## Zr2CuZn3 (space group Pmm2)
DFT (r2SCAN) results
Zr 4d orbital occupancy per atom: 3.5
normalized first moment of the occupied Zr 4d projected density of states about EF: -1.84 eV
Cu 3d orbital occupancy per atom: 9.7
normalized first moment of the occupied Cu 3d projected density of states about EF: -3.26 eV
Zn 3d orbital occupancy per atom: 9.9
normalized first moment of the occupied Zn 3d projected density of states about EF: -7.22 eV

## x-dicalcium silicate
r²SCAN shifted to the HSE06 gap results
long-wavelength limit of the optical refractive index n∞: 1.64
high-frequency dielectric constant: 2.70
index of refraction n for 589 nm light: 1.66
long-wavelength birefringence: 0.008
Δn at 589 nm: 0.008
Vd: 60
expt.: Ca2SiO4 (β (larnite), P21/c): refractive index = 1.715 (at 589 nm); Ca2SiO4 (β, P21/c): size of the birefringence = 0.016